Calculated properties

HISS gives the (110) surface of Ti5WCo4 [P4/mmm] (6.4 Å film) a work function φ of 4.61 eV.
WC gives the tetragonal CsRu2As2 (101) surface [I4/mmm] (slab thickness = 15.5 Å) a work function φ of 3.91 eV.
r²SCAN predicts that the orthorhombic ZrMnGe (010) surface [Pnma] (slab thickness = 7.4 Å) (remark: doubtful) has a work function φ of 4.11 eV.
BEEF-vdW predicts that the (010) surface of USi [Pnma] (7.0 Å film) (remark: doubtful) has a work function φ of 4.18 eV.
r²SCAN predicts that the monoclinic CoNi2Se4 (010) surface [C2/m] (slab thickness = 3.6 Å) has a work function φ of 4.99 eV.
LDA gives the tetragonal AuAgIn (110) surface [I4mm] (slab thickness = 4.5 Å) a work function φ of 4.43 eV.
r²SCAN gives the (001) surface of Ag3In [Pmmn] (15.3 Å film) a work function φ of 4.26 eV.
GGA-PBEsol predicts that the trigonal InGaTe (11-20) surface [P3m1] (slab thickness = 8.3 Å) has a work function φ of 3.95 eV.
HSE06 gives the (11-20) surface of AgZn2Ga [R3m] (8.7 Å film) a work function φ of 4.05 eV.
HSE06 gives the hexagonal Co5Al (10-10) surface [P-62m] (slab thickness = 14.9 Å) (remark: doubtful: the cells may be in different spin or electronic states, so their differences needn't come from the stated change) a work function φ of 4.38 eV.
GAM gives the (10-10) surface of ZrFeSb [P63mc] (11.2 Å film) a work function φ of 4.00 eV.
HSE06 predicts that the tetragonal Sc2MnGe2 (100) surface [P4/mbm] (slab thickness = 6.5 Å) (remark: not the ground state) has a work function φ of 3.31 eV.
r2SCAN-L predicts that the NaCl-type gallium telluride (001) surface (slab thickness = 17.4 Å) has a work function φ of 4.54 eV.
GGA-PBEsol gives a Mn dopant on a Fe site in a sheet of FeNiTe (substitution level 1/8) a work function φ of 3.99 eV.
LDA gives the cubic MgYNiCu (110) surface [F-43m] (slab thickness = 9.2 Å) a work function φ of 2.67 eV.
LDA gives the trigonal SrYPt2P2 (11-20) surface [P-3m1] (slab thickness = 8.2 Å) a work function φ of 3.91 eV.